Computed values

Crystal, System, Theory, Remark, Vibrational zero-point energy of the vapour relative to the solid [kJ mol⁻¹]
the sublimation 1/2 Ag2(C10H19N2)2(s) → AgC10H19N2(g) (C10H19N2 has SMILES CC(C)(C)N=C1CCC(C)(C)[N-]1), "molecular crystal, space group P21/c, 2 formula units per primitive cell", rev-vdW-DF2, this method missed its lab check on differences between like compounds, -5.7
the sublimation 1/2 Er2(OtBu)2(C5H5)4(s) → ErC14H19O(g), "molecular crystal, space group P21/c, 2 formula units per primitive cell", rev-vdW-DF2, this method missed its lab check on differences between like compounds, -7.9
solid Y(thd)3(bipy), "molecular crystal, space group P-1, Z = 2 in the primitive cell, hypothetical structure based on the Dy analogue", rev-vdW-DF2, this method missed its lab check on differences between like compounds, -5.6
"sublimation Ga2(C5H9O2)2(C4H9)4(s) → Ga2(C5H9O2)2(C4H9)4(g) (C5H9O2 has SMILES [O-]CC1CCCO1, C4H9 has SMILES [CH2-]C(C)C)", "hypothetical molecular crystal built by substitution in the Al analogue's structure, P-1, 1 f.u. in the primitive cell", rev-vdW-DF2, this method missed its lab check on differences between like compounds, -3.4
sublimation Cd2(C12H28NP2Se2)2(Me)2(s) → Cd2(C12H28NP2Se2)2(Me)2(g) (C12H28NP2Se2 has SMILES CC(C)P(=[Se])(N=P([Se-])(C(C)C)C(C)C)C(C)C), "molecular crystal, space group P-1, Z = 1 in the primitive cell", rev-vdW-DF2, this method missed its lab check on differences between like compounds, -3.9
solid Re(C10H8N)(CO)3 (C10H8N has SMILES C1=C[N-]C(=C2C=CC=C2)C=C1), "crystal of discrete molecules packed in P21/c, 4 f.u. in the primitive cell", rev-vdW-DF2, this method missed its lab check on differences between like compounds, -4.3
sublimation Zn2(C17H32N3)2(Et)2(s) → Zn2(C17H32N3)2(Et)2(g) (C17H32N3 has SMILES CCN(CC)C(=NC1CCCCC1)[N-]C1CCCCC1), "molecular crystal, space group P-1", rev-vdW-DF2, this method missed its lab check on differences between like compounds, -4.2
sublimation 1/2 Hf2(C6H15NSi)2(NMe2)4(s) → HfC10H27N3Si(g) (C6H15NSi has SMILES CC[Si]([N-2])(CC)CC), "molecular crystal, space group P21/c, Z = 2 in the primitive cell, hypothetical structure based on the Ti analogue", rev-vdW-DF2, this method missed its lab check on differences between like compounds, -1.7